First-principles data

Calculations on Ge3C2 (Imm2) (at 8 GPa) with DFT (LDA) yield a V/N of 12.9 Å^3/atom.